reaction 3 Al(CH3CH(CH2)CH3)3(g) + TaCp(CO)4(g) → Al3Ta(s) + CpH(g) + 4 CH3CH(CH3)CH3(g) + 5 CH3C(CH2)CH3(g) + 4 CO(g) / r2SCAN+rVV10//rev-vdW-DF2 (remark: this method missed its lab check, putting depositions too far uphill) / reaction energy from total electronic energies 3.57 eV / ΔG_rxn (200 °C, each gas at 1 bar) -4.00 eV / ΔG_rxn (300 °C, each gas at 1 bar) -5.46 eV / ΔG_rxn (400 °C, each gas at 1 bar) -6.90 eV
CoAl [Pm-3m], free-standing 0.4 nm thick (110) film, 2 atomic layers / DFT (PBEsol) (remark: not checked against measurements) / energy per atom relative to the bulk crystal at 0 K 0.891 eV per atom / energy relative to bulk, normalised to the nominal surface area (T = 0 K) 2.53 J m-2
Ta(NH)Cl₂* → TaNCl₂* + H* on the N-terminated ε-TaN(101̄1) surface / rev-vdW-DF2 (remark: this method missed its lab check; the barrier may be far too high, as the path may not begin at the reactant's lowest pose) / E_TS − E_IS, with the adsorbed reactant as initial state 1.03 eV
amorphous SiO₂ with 4.1 OH per 100 Å² of surface, reaction O-H* + Si3H8 → O-SiH(SiH3)2* + H2, 1.45 nm² cell / optB88-vdW//r2SCAN+rVV10 (remark: r2SCAN+rVV10 missed its lab check on barriers; one patch of a glass that a learned potential made; the slab has a lower form) / reaction barrier from the adsorbed state 1.69 eV / apparent barrier (transition state vs. separated reactants) 0.79 eV
the reaction Ir(Cp)* + H* → Ir* + CpH* on Ir(211) / r2SCAN+rVV10//rev-vdW-DF2 (remark: the same calculation in rev-vdW-DF2 missed its lab check; the saddle is mainly another motion than the bond's breaking) / energy barrier measured from the isolated adsorbed reactants 1.62 eV
Si, As-B pair (As_Si–B_Si), charge 0, C3v symmetry, local vibrational mode: the highest of 2, 2-fold degenerate / RPBE at r2SCAN's lattice / ω_harm (64-site cell, 1 k-point) 628 cm⁻¹
SiCl(CH₃)₂ on W(110) / rev-vdW-DF2 (remark: this method missed its lab check; some starts fell apart, so it may be short-lived) / reaction energy of formation from gaseous CH₄, SiH₄, HCl and H₂ -2.04 eV
an isolated pair of neutral Br and La atoms, lowest electronic state found, relative to the separate atoms / scalar-relativistic CCSD(T) (remark: not checked against measurements) / pair interaction energy at an interatomic distance of 1.8 Å 8.998 eV / pair interaction energy at an interatomic distance of 2 Å 1.358 eV / pair interaction energy at an interatomic distance of 2.2 Å -2.346 eV / pair interaction energy at an interatomic distance of 2.4 Å -3.980 eV
interface of fcc Cu(111) with overlying CrB-type HfAl(001), listed from the bottom up, matched at 19:6 surface cells, strained by up to 1.7%, each crystal's close-packed rows turned from the last one's by 10° / r2SCAN + Landauer transport (remark: this method missed its lab check on sharp joins of pure metals; an idealized interface) / resistance–area product (RA) 2.33 fΩ m² / ⟨R⟩ for electrons impinging from the bottom Cu lead 77.3 % / mean interface reflection probability for electrons from the upper HfAl 40.2 % / ballistic Landauer conductance per unit area 0.2526 ×10¹⁵ S/m²
the gas-phase oxidative addition Ir(Me-amd)(CO)2 + NH3 → IrH(Me-amd)(NH2)(CO)2, Me-amd: N,N'-dimethylacetamidinate / transition-state theory with Eckart tunneling on PBE0-D3(BJ)//ωB97X-D3(BJ) (remark: the same calculation in ωB97M-V missed its lab check on rates; may be far slower at low pressure) / log10 of the high-pressure-limit rate constant (cm³ molecule⁻¹ s⁻¹) at 100 °C -33.7 / log10 of the high-pressure-limit rate constant (cm³ molecule⁻¹ s⁻¹) at 200 °C -29.6 / log10 of the high-pressure-limit rate constant (cm³ molecule⁻¹ s⁻¹) at 300 °C -26.8 / log10 of the high-pressure-limit rate constant (cm³ molecule⁻¹ s⁻¹) at 400 °C -24.7
transition state of the gas-phase abstraction Ru(CH2CHCHCH2)(PhEt) + CH3 → Ru(cyclo[C(CHCH3)CHCHCHCHCH])(CH2CHCHCH2) + CH4, doublet path; PhEt: ethylbenzene / ωB97X-D3(BJ) / magnitude of the imaginary vibrational frequency 1757 cm⁻¹ / sum of Hirshfeld charges on the atoms of the first reactant 0.01 e / spin density summed over the first reactant's atoms 0.47
In-Ga-Zn oxide (amorphous, 2:1:1 metal atomic ratio), O atom (of a hydroxyl; neighbours In at 2.20 Å (which has 5 O), Zn at 2.27 Å (4 O), In at 2.49 Å (6 O); H at 0.977 Å; 0.98 Å from the defect) at interstitial H (charge +1; as a hydroxyl; nearest metals Zn at 2.6 Å, In at 2.6 Å, In at 2.6 Å, Zn at 3.0 Å and Ga at 3.0 Å) / LAK ΔSCF on r2SCAN geometries (remark: a learned potential made the glass; without the cell's charged background, about 0.2 eV higher per unit of positive charge) / O 1s BE shift vs. mean O BE of the defect-free film 1.68 eV
isolated Ar⁰–Ta⁰ atom pair, lowest electronic state found, the interaction energy over the bare nuclei's repulsion / scalar-relativistic r2SCAN (remark: not checked against measurements; lacks spin-orbit coupling, which matters here) / screening function at r = 1.6 Å 0.00110 / screening function at r = 1.8 Å 0.000556 / screening function at r = 2 Å 0.000271 / screening function at r = 2.2 Å 0.000133 / screening function at r = 2.4 Å 7.04e-05 / screening function at r = 2.6 Å 4.08e-05
hydroxylated (1̄11) surface of monoclinic HfO₂ with 2.3 terminal and 2.3 bridging OH groups per nm², surface O atom (bonded to 2 H and Hf; donating an H bond to F; 0.5 Å above the adsorbate-free surface's top heavy atom) beside reacted HF (split into F (on Hf) and H (on O)), coverage 0.76 per nm² / r2SCAN on r2SCAN+rVV10 geometries (remark: other products may be lower) / net Bader charge of the oxygen atom in the ground state -1.33 e / Bader charge on core-ionised O, counting the hole's positive charge -1.02 e
the aqueous conversion of [Pb(C5H7O2)(H2O)3]⁺ (roughly square pyramidal, singlet, ligand bound by 2 carbonyl O) to [Pb(C5H7O2)(H2O)2]⁺ (seesaw, singlet, ligand bound by 2 carbonyl O), balanced by liquid water; ligand, in any protonation state: acetylacetonate / PBE0-D3(BJ)/SMD//B3LYP-D4 with no outer waters (remark: not checked against measurements) / Gibbs energy change under standard-state conditions at 25 °C -6.7 kJ/mol
Rh(CO)₂* dissociation into Rh(CO)* and CO* on the Al/Rh-terminated RhAl(110) surface / r2SCAN+rVV10//rev-vdW-DF2 (remark: the same calculation in rev-vdW-DF2 missed its lab check) / E_TS − E_IS, with the adsorbed reactant as initial state 0.61 eV